Ga$_2$InBAs$_4$ in R3m, #160, (11$\bar{2}$0) face, film thickness 9.8 Å by HSE06 -> ionisation energy 5.05 eV
GaSiO$_3$ in P$\bar{3}$1m, #162, (11$\bar{2}$0) face, film thickness 9.4 Å by PBEsol -> ionisation energy 7.42 eV
AlZn$_2$NO$_2$ in Cmc2$_1$, #36, (100) face, film thickness 4.7 Å by TM -> ionisation energy 5.40 eV
α-vanadium pentoxide, (100) face, film thickness 8.8 Å by LDA -> ionisation energy 7.51 eV